Simulation summary

2×2 Al-adatom reconstruction of clean AlN(0001), reaction Zn(C2H5)2(g) → ZnC2H5* + C2H5* (dissociative adsorption; ZnC2H5 goes to the Al adatom and C2H5 to the Al rest atom) at an adatom and the nearest rest atom (bare Al and bare Al), computational cell spanning 1.00 nm^2 / r2SCAN+rVV10 (remark: its k-points omit Γ, so the gap may be too wide) / highest occupied level of the slab (before the step, relative to vacuum) -4.51 eV / lowest unoccupied level of the slab (before the step, relative to vacuum) -3.00 eV
α-quartz SiO2(10-10) surface with 7.6 vicinal Si-OH groups per nm², etch step (*O)3SiF + HF(g) + HF(g) → (*O)2SiF2 + *OH + HF(g) (HF breaking the Si-O back bond, with a second HF as the proton's relay), lateral cell size: 1.31 nm² / r2SCAN+rVV10 (remark: the reference surface relaxed to a lower form) / highest occupied level of the slab (after the step, with any gaseous product gone, relative to vacuum) -8.49 eV / lowest unoccupied level of the slab (after the step, with any gaseous product gone, relative to vacuum) -2.11 eV / change in the cell's outward dipole (after the step, with any gaseous product gone, from the surface before the step) -0.14 e Å
OH/H-terminated Si(100)-(2×1) (one of each per dimer, all OH on the same side of the dimer row), reaction O-H* + AlMe2(OiPr) → O-AlMe(OiPr)* + CH4 (first ligand exchange), computational cell spanning 1.18 nm^2 / r2SCAN+rVV10 (remark: its k-points omit Γ, so the gap may be too wide) / highest occupied level of the slab (before the step, relative to vacuum) -4.94 eV / lowest unoccupied level of the slab (before the step, relative to vacuum) -3.39 eV / highest occupied level of the slab (after the step, with any gaseous product gone, relative to vacuum) -4.60 eV
4H-SiC(0001), with one H on each top Si atom, reaction Si-H* + InMe3 → Si-InMe2* + CH4 (ligand exchange on a hydrogen-ended surface), 0.98 nm² cell / r2SCAN+rVV10 (remark: on the hexagonally stacked one of this polytype's two terraces) / highest occupied level of the slab (after the step, with any gaseous product gone, relative to vacuum) -5.97 eV / lowest unoccupied level of the slab (after the step, with any gaseous product gone, relative to vacuum) -3.19 eV / change in the cell's outward dipole (after the step, with any gaseous product gone, from the surface before the step) 0.06 e Å